Calculated properties

r2SCAN+rVV10 run on α-cristobalite SiO2(101) with 2.4 OSiMe3 and 2.4 OH per nm², band of the Si-O stretch of OH bonded to Si (mixed with the motion of the slab's own bonds; one mode per cell) at the reacting site before the step O-H* + SiMe3(NMe2) → O-SiMe3* + HNMe2, 1.6 nm² cell (remark: not checked against measurements; one of several forms of this termination) finished: infrared intensity per cell for polarization perpendicular to the surface = 17 km/mol